When ordered Hg0.25Cd0.75O (Pmmm) is calculated with PET-OMat-S (machine-learned potential), the volume is 14.0 Å³ per atom.

We ran rVV10 on HfW2C2 (R-3m) (remark: doubtful: it includes the strain energy of another functional's geometry) and found that its formation energy is -0.35 eV per atom.